At the r2SCAN level, the tetragonal PbGe3 (110) surface (P-4m2) shows a work function Φ of 4.44 eV.
At the r2SCAN level, the NiAs-type aluminum phosphide (10-12) surface shows a work function Φ of 4.77 eV.
At the r²SCAN+rVV10 level, the monoclinic Pt7Cu5 (131) surface (C2/m) shows a work function Φ of 5.45 eV.
At the r²SCAN+rVV10 level, the orthorhombic CuPS (011) surface (Pnma) shows a work function Φ of 5.32 eV.
According to r2SCAN, the monoclinic Pm3CO2 (10-1) surface (C2/c) has a work function Φ of 1.75 eV.
According to r²SCAN+rVV10, the C14 MoBe2 (11-22) surface (P63/mmc) has a work function Φ of 4.52 eV.
According to r2SCAN, the tetragonal FePd7 (116) surface (I4/mmm) has a work function Φ of 4.91 eV.
At the r2SCAN level, the monoclinic Ba4UN4 (20-3) surface (C2/m) shows a work function Φ of 2.34 eV.
According to PBEsol, the (102) surface of ThMg (P4/nmm) has a work function Φ of 3.69 eV.
According to PBEsol, the trigonal NbVInC (10-12) surface (P-3m1) has a work function Φ of 3.80 eV.
According to r²SCAN+rVV10, the (332) surface of W2Si (I4/mcm) has a work function Φ of 4.62 eV.
At the r2SCAN level, the orthorhombic Ir2ZrSi (112) surface (Cmcm) shows a work function Φ of 4.62 eV.
At the r2SCAN level, the (110) surface of Sr7Pb3N2 (Cmmm) shows a work function Φ of 2.44 eV.
At the r2SCAN level, the Zr3InC2 MAX phase (10-10) surface shows a work function Φ of 3.55 eV.
According to r²SCAN+rVV10, the tetragonal GdPt2Si2 (103) surface (P4/nmm) has a work function Φ of 4.30 eV.
According to r²SCAN+rVV10, the hexagonal terbium (0001) surface (P63/mmc) has a work function Φ of 3.44 eV. Experiment gives Tb (hcp, P63/mmc) a work function of 3.09 eV (photoelectric).
According to r2SCAN, the (411) surface of RhCu8 (I4/mmm) has a work function Φ of 4.65 eV.
According to r2SCAN, the (111) surface of ZrTi2Sb (Cmcm) has a work function Φ of 3.61 eV.
According to r2SCAN, the B2 ScIr (210) surface has a work function Φ of 3.58 eV.
At the r²SCAN+rVV10 level, the orthorhombic Ba2Pd2Sn (010) surface (Immm) shows a work function Φ of 3.01 eV.
According to r2SCAN, the (011) surface of BaPd2Sn (Pnma) has a work function Φ of 1.89 eV.
According to r2SCAN, the (211) surface of PrRh3B (Pm-3m) has a work function Φ of 3.70 eV.
According to r2SCAN, the monoclinic Co5Ir2 (112) surface (C2/m) has a work function Φ of 5.18 eV.
At the r²SCAN+rVV10 level, the (0001) surface of Ba2RhAu (P63/mmc) shows a work function Φ of 2.57 eV.